HgZnF4 in Cmc21 was studied in r²SCAN, where its E_form equals -2.0 eV/atom.
Within r²SCAN, Na10Ni7Al12O36 in C2 (remark: the magnetic order is undecided) is found to have a largest atomic magnetic moment of 1.67 μB, a net magnetization of 0.03 T and an energetic preference for ferromagnetism over the lowest-lying alternative ordering of 0.0 meV per magnetic atom.
Within r2SCAN+U, HgNiTi2O6 in R-3 is found to have an E_form of -2.3 eV/atom.
AlPSe2S2 in P222 was studied in HSE, where its computed direct gap Eg^dir equals 2.83 eV.
Within r2SCAN+U+rVV10, Mo2O2BrCl5 in Cm is found to have an E_form of -1.2 eV/atom.
InZrTaN4 in P4122 was studied in r²SCAN, where its E_form equals -1.1 eV/atom.
HfPdGe in P63mc was studied in r²SCAN, where its theoretical density equals 11.35 g cm⁻³, its energy above the convex hull of competing phases equals 83 meV/atom, its cohesive energy equals 5.56 eV/atom and its DOS at the Fermi level equals 0.24 per eV per atom.
Within r²SCAN, a (114)-oriented surface of Sc3NiC4 in Immm (no spin) is found to have a work function Φ of 3.0 eV.
Cs3Mn3GaAsF9 in P2 was studied in r²SCAN, where its E_form equals -2.6 eV/atom.
Within r²SCAN, the (114) surface of Mn4NiIr2Ga in I-4m2 is found to have a work function Φ of 4.7 eV.
Within r²SCAN, MgAlGeN3 in P21 is found to have an atomic volume of 11 A^3/atom.
BaCo2RuO5 in P1 was studied in r2SCAN+U (remark: the magnetic order is undecided), where its largest atomic magnetic moment equals 2.43 μB, its net magnetization equals 0.00 T and its absolute value of the spin polarization at EF equals 100 %.
Within r2SCAN+rVV10, MoCoPd3P5 in P21 is found to have an E_form of -0.5 eV/atom.
CaAgTe2 in P63/mmc was studied in r²SCAN, where its atomic volume equals 30 A^3/atom.
Within r2SCAN+rVV10, CSb3 in P321 is found to have an atomic volume of 25 A^3/atom.
Si2O3(SO3) in C2/m was studied in r2SCAN+rVV10, where its theoretical density equals 2.55 g cm⁻³ and its cohesive energy equals 5.65 eV/atom.
Within r2SCAN+rVV10, Ga2AlSbTe6 in P1 is found to have an atomic volume of 32 A^3/atom.
Within r²SCAN, Y2Cu5Bi in Imm2 is found to have a total magnetic moment per atom of 0.0 μ_B/atom.
Fe2ScSbS5 in P21/m was studied in r2SCAN+rVV10, where its atomic volume equals 23 A^3/atom.
BaLa5Ir3 in C2/m was studied in r²SCAN (remark: the magnetic order is undecided), where its total magnetic moment per atom equals 0.0 μ_B/atom.
The (10-10) surface of ScBeCF in P63mc was studied in r²SCAN, where its E_surf equals 1.2 J m⁻².
BaSrZrO4 in P-421m was studied in r²SCAN, where its E_form equals -3.4 eV/atom.
Within HSEsol, boron nitride in F-43m is found to have an E_form of -1.4 eV/atom. Experimentally, it has a formation enthalpy of -266.8 kJ/mol (cubic (c-BN), 298 K, fluorine combustion calorimetry).
CaHf2O5 in P21/c was studied in a learned potential, on a structure that the potential relaxed and DFT didn't, where its mean atomic volume of the structure optimised with a machine-learned potential and not with DFT equals 10.98 A^3/atom, its MLIP formation energy (MLIP-relaxed structure, no DFT relaxation) equals -3.759 eV/atom and its MLP-predicted formation energy with respect to competing phases for a structure relaxed by the MLP only, without DFT equals 47 meV/atom.
Within r²SCAN, cesium sulfide in Fm-3m is found to have a theoretical density of 3.64 g cm⁻³, an energy above the convex hull of competing phases of -160 meV/atom and a cohesive energy of 2.67 eV/atom. As measured, Cs2S (Pnma) has a density of 4.19 g/cm³ (direct density measurement) and a cohesive energy of 2.74 eV per atom (heats of formation).
Within r²SCAN, MgRu5 in P312 is found to have an atomic volume of 15 A^3/atom.
Within r²SCAN, tetragonal dimanganese boride is found to have an incompressibility of 218 GPa.
The (011) surface of NaCr2OF5 in Pmc21 was studied in r2SCAN+U (remark: may be polar), where its E_surf equals 0.9 J m⁻².
NbC6 in R-3m was studied in r²SCAN (remark: the magnetic order is undecided), where its largest atomic magnetic moment equals 0.75 μB, its net magnetization equals 0.22 T, its absolute value of the spin polarization at EF equals 37 % and its energetic preference for ferromagnetism over the lowest-lying alternative ordering equals 0.0 meV per magnetic atom.
Within r²SCAN, Hf3Cr3Si3H2 in Pmmn is found to have an E_form of -0.5 eV/atom.
YIF8 in I-4m2 was studied in r2SCAN+rVV10, where its theoretical density equals 4.69 g cm⁻³, its energy above the convex hull of competing phases equals 169 meV/atom and its cohesive energy equals 3.97 eV/atom.
NiPdO3 in R-3 was studied in r2SCAN+U, where its incompressibility equals 200 GPa.